First-principles data

According to r²SCAN, a zinc substitutional on hafnium in hafnium(IV) carbide [#225] (chemical-potential range limited by precipitation of the pure elements or by vacancies forming spontaneously, without other compounds as competing phases) (remark: not checked against measurements) has a heat of solution of bulk zinc at the Hf-rich limit of 5.82 eV and a heat of solution of bulk zinc at the C-rich limit of 4.38 eV.

At the PBEsol on r2SCAN geometries level, an excess W atom in non-crystalline W36Si14N50 (relaxed from the largest voids, site-averaged) (remark: not checked against measurements; a learned potential made the glass; an estimate, as the glass settled further at some sites) shows a heat of solution relative to bulk W of 0.34 eV.